First-principles data

At the DFT (r2SCAN) level, HgZn3(CO3)4 [R32] shows a 2p orbital population per O atom (occupied states) of 4.9 and a barycentre of the filled part of the O 2p band referenced to the valence band edge Ev of -3.79 eV.
At the DFT (r2SCAN) level, La5Pt2Au2 [Cmce] shows a 5d orbital population per Au atom (occupied states) of 9.5 and an occupied Au 5d band centre relative to EF of -5.00 eV.
At the DFT (r2SCAN) level, lanthanum titanium nitride (La4TiN5) [I4] shows a 5d orbital population per La atom (occupied states) of 1.5, an occupied La 5d band centre relative to EF of -2.98 eV, a 4f orbital population per La atom (occupied states) of 0.2, an occupied La 4f band centre relative to EF of -2.52 eV, a 3d orbital population per Ti atom (occupied states) of 2.2 and an occupied Ti 3d band centre relative to EF of -3.27 eV.
According to r2SCAN+rVV10, potassium europium silver telluride (KEuAg2Te4) [P4mm] has a 3p orbital population per K atom (occupied states) of 6.0, an occupied K 3p band centre relative to EF of -14.22 eV, a 4d orbital population per Ag atom (occupied states) of 9.9, an occupied Ag 4d band centre relative to EF of -4.34 eV, a 5d orbital population per Eu atom (occupied states) of 1.7 and a 4f orbital population per Eu atom (occupied states) of 6.8.
According to DFT (r2SCAN), scandium manganese aluminum carbide (Sc2Mn4Al3C3) [C2/c] has a 3d orbital population per Sc atom (occupied states) of 1.9, an occupied Sc 3d band centre relative to EF of -2.62 eV, a 3d orbital population per Mn atom (occupied states) of 5.7, an occupied Mn 3d band centre relative to EF of -2.78 eV, a 3p orbital population per Al atom (occupied states) of 2.5 and an occupied Al 3p band centre relative to EF of -3.51 eV.
At the DFT (r2SCAN) level, intermetallic Sr2Zn5Sn3 [P4mm] shows a 3d orbital population per Zn atom (occupied states) of 10, an occupied Zn 3d band centre relative to EF of -7.59 eV, a 5s orbital population per Sn atom (occupied states) of 1.7, an occupied Sn 5s band centre relative to EF of -7.67 eV, a 5p orbital population per Sn atom (occupied states) of 3.9 and an occupied Sn 5p band centre relative to EF of -2.65 eV.
At the DFT (r2SCAN) level, intermetallic MgCuAg [P4/nmm] shows a 3d orbital population per Cu atom (occupied states) of 9.8, an occupied Cu 3d band centre relative to EF of -3.05 eV, a 4d orbital population per Ag atom (occupied states) of 9.9 and an occupied Ag 4d band centre relative to EF of -5.09 eV.
At the r2SCAN+rVV10 level, CsSrSbCl6 [P312] shows a 5p orbital population per Cs atom (occupied states) of 6.0, a barycentre of the filled part of the Cs 5p band referenced to the valence band edge Ev of -6.68 eV, a 5s orbital population per Sb atom (occupied states) of 2.0, a barycentre of the filled part of the Sb 5s band referenced to the valence band edge Ev of -6.82 eV, a 5p orbital population per Sb atom (occupied states) of 1.9 and a 3p orbital population per Cl atom (occupied states) of 5.6.
According to DFT (r2SCAN), NaBaPO4 [P3m1] has a 5p orbital population per Ba atom (occupied states) of 5.9, a barycentre of the filled part of the Ba 5p band referenced to the valence band edge Ev of -10.41 eV, a 3p orbital population per P atom (occupied states) of 1.1, a barycentre of the filled part of the P 3p band referenced to the valence band edge Ev of -4.64 eV, a 2p orbital population per O atom (occupied states) of 5.2 and a barycentre of the filled part of the O 2p band referenced to the valence band edge Ev of -2.36 eV.
According to DFT (r2SCAN), ScTiRhPt [F-43m] has a 5d orbital population per Pt atom (occupied states) of 8.9 and an occupied Pt 5d band centre relative to EF of -4.35 eV.
At the r2SCAN+rVV10 level, Ba2Y3S6 [C2/m] shows a 5p orbital population per Ba atom (occupied states) of 6.0, an occupied Ba 5p band centre relative to EF of -14.50 eV, a 4d orbital population per Y atom (occupied states) of 1.9, a 3p orbital population per S atom (occupied states) of 5.0 and an occupied S 3p band centre relative to EF of -4.31 eV.
At the DFT (r2SCAN) level, Ca7GeN6 [Pbcn] shows a 4s orbital population per Ge atom (occupied states) of 1.0, a barycentre of the filled part of the Ge 4s band referenced to the valence band edge Ev of -10.20 eV, a 4p orbital population per Ge atom (occupied states) of 1.2, a barycentre of the filled part of the Ge 4p band referenced to the valence band edge Ev of -3.28 eV, a 2p orbital population per N atom (occupied states) of 4.7 and a barycentre of the filled part of the N 2p band referenced to the valence band edge Ev of -1.21 eV.
According to DFT (r2SCAN), intermetallic RhAg7 [Fm-3m] has a 4d orbital population per Rh atom (occupied states) of 8.7, an occupied Rh 4d band centre relative to EF of -1.12 eV, a 4d orbital population per Ag atom (occupied states) of 9.9 and an occupied Ag 4d band centre relative to EF of -4.54 eV.
According to DFT (r2SCAN), intermetallic Ca2Cu2Al [Immm] has a 3d orbital population per Cu atom (occupied states) of 9.8, an occupied Cu 3d band centre relative to EF of -3.11 eV, a 3p orbital population per Al atom (occupied states) of 3.3 and an occupied Al 3p band centre relative to EF of -1.94 eV.
At the DFT (r2SCAN) level, Sc4CuGaAl2 [R-3m] shows a 4p orbital population per Ga atom (occupied states) of 2.5, an occupied Ga 4p band centre relative to EF of -2.74 eV, a 3p orbital population per Al atom (occupied states) of 2.6 and an occupied Al 3p band centre relative to EF of -2.32 eV.
According to r2SCAN+rVV10, rubidium tin sulfide (Rb6Sn2S7) [P212121] has a 4p orbital population per Rb atom (occupied states) of 6.0, a barycentre of the filled part of the Rb 4p band referenced to the valence band edge Ev of -10.02 eV, a 5s orbital population per Sn atom (occupied states) of 1.1, a barycentre of the filled part of the Sn 5s band referenced to the valence band edge Ev of -7.72 eV, a 5p orbital population per Sn atom (occupied states) of 2.1 and a 3p orbital population per S atom (occupied states) of 5.0.
At the DFT (r2SCAN) level, Ba2Zn4Ga3Si [P-4m2] shows a 4p orbital population per Ga atom (occupied states) of 3.1, an occupied Ga 4p band centre relative to EF of -2.16 eV, a 3p orbital population per Si atom (occupied states) of 3.5 and an occupied Si 3p band centre relative to EF of -2.61 eV.
At the DFT (r2SCAN) level, yttrium silver germanide (Y6Ag5Ge) [Cmmm] shows a 4d orbital population per Y atom (occupied states) of 2.1, an occupied Y 4d band centre relative to EF of -2.07 eV, a 4d orbital population per Ag atom (occupied states) of 9.7, an occupied Ag 4d band centre relative to EF of -5.28 eV, a 4s orbital population per Ge atom (occupied states) of 1.4 and an occupied Ge 4s band centre relative to EF of -8.67 eV.
According to DFT (r2SCAN), zirconium iron silicide (Zr3FeSi3) [C2/m] has a 4d orbital population per Zr atom (occupied states) of 3.2, an occupied Zr 4d band centre relative to EF of -2.26 eV, a 3d orbital population per Fe atom (occupied states) of 6.9, an occupied Fe 3d band centre relative to EF of -2.32 eV, a 3p orbital population per Si atom (occupied states) of 3.0 and an occupied Si 3p band centre relative to EF of -3.54 eV.
At the DFT (r2SCAN) level, TbRuAsO [P4/nmm] shows a 4p orbital population per As atom (occupied states) of 3.5, an occupied As 4p band centre relative to EF of -4.04 eV, a 2p orbital population per O atom (occupied states) of 4.9 and an occupied O 2p band centre relative to EF of -4.47 eV.
According to DFT (r2SCAN), barium palladium zinc boride (Ba2Pd6ZnB) [R-3m] has a 5p orbital population per Ba atom (occupied states) of 6.0, an occupied Ba 5p band centre relative to EF of -13.41 eV, a 4d orbital population per Pd atom (occupied states) of 9.4, an occupied Pd 4d band centre relative to EF of -2.90 eV, a 3d orbital population per Zn atom (occupied states) of 10 and an occupied Zn 3d band centre relative to EF of -7.21 eV.
According to DFT (r2SCAN), La5Pt4Au [Immm] has a 5d orbital population per Au atom (occupied states) of 9.5 and an occupied Au 5d band centre relative to EF of -5.24 eV.
At the DFT (r2SCAN) level, Ca5MgAu6 [Immm] shows a 5d orbital population per Au atom (occupied states) of 9.8 and an occupied Au 5d band centre relative to EF of -4.76 eV.
According to r2SCAN+U+rVV10, cesium silver manganese chloride (CsAgMnCl6) [P312] has a 3p orbital population per Cl atom (occupied states) of 5.5 and a barycentre of the filled part of the Cl 3p band referenced to the valence band edge Ev of -2.25 eV.
At the DFT (r2SCAN) level, LaNiCuP2 [I-4m2] shows a 5d orbital population per La atom (occupied states) of 2.2, a 4f orbital population per La atom (occupied states) of 0.2, an occupied La 4f band centre relative to EF of -2.01 eV, a 3d orbital population per Ni atom (occupied states) of 8.9, an occupied Ni 3d band centre relative to EF of -2.22 eV and a 3d orbital population per Cu atom (occupied states) of 9.7.
At the DFT (r2SCAN) level, intermetallic Sc2CoSn6 [Cmmm] shows a 5p orbital population per Sn atom (occupied states) of 2.7 and an occupied Sn 5p band centre relative to EF of -3.22 eV.
According to DFT (r2SCAN), GdSi2 [I41/amd] has a 5d orbital population per Gd atom (occupied states) of 2.3, an occupied Gd 5d band centre relative to EF of -3.08 eV, a 4f orbital population per Gd atom (occupied states) of 7.1, an occupied Gd 4f band centre relative to EF of -5.47 eV, a 3p orbital population per Si atom (occupied states) of 2.8 and an occupied Si 3p band centre relative to EF of -4.38 eV.
At the r2SCAN+rVV10 level, C5H3AgO3 [P21/c] shows a 2p orbital population per O atom (occupied states) of 4.5 and a barycentre of the filled part of the O 2p band referenced to the valence band edge Ev of -4.86 eV.
At the DFT (r2SCAN) level, BaCuSi2P3 [P21/m] shows a 5p orbital population per Ba atom (occupied states) of 6.0, a barycentre of the filled part of the Ba 5p band referenced to the valence band edge Ev of -13.71 eV, a 3d orbital population per Cu atom (occupied states) of 9.8, a barycentre of the filled part of the Cu 3d band referenced to the valence band edge Ev of -2.67 eV, a 3p orbital population per Si atom (occupied states) of 2.5 and a 3p orbital population per P atom (occupied states) of 4.1.
At the r2SCAN+rVV10 level, SrSn2P2 [R-3m] shows a 5s orbital population per Sn atom (occupied states) of 1.6, an occupied Sn 5s band centre relative to EF of -7.37 eV, a 5p orbital population per Sn atom (occupied states) of 2.2, a 3p orbital population per P atom (occupied states) of 4.1 and an occupied P 3p band centre relative to EF of -3.63 eV.
At the DFT (r2SCAN) level, intermetallic Dy2Al [Pnma] shows a 5d orbital population per Dy atom (occupied states) of 2.1, an occupied Dy 5d band centre relative to EF of -1.56 eV, a 3p orbital population per Al atom (occupied states) of 2.4 and an occupied Al 3p band centre relative to EF of -1.78 eV.
According to DFT (r2SCAN), intermetallic Ti3Rh2Pd3 [P-62m] has a 3d orbital population per Ti atom (occupied states) of 2.7, an occupied Ti 3d band centre relative to EF of -2.37 eV, a 4d orbital population per Rh atom (occupied states) of 8.3, an occupied Rh 4d band centre relative to EF of -3.22 eV, a 4d orbital population per Pd atom (occupied states) of 9.3 and an occupied Pd 4d band centre relative to EF of -3.18 eV.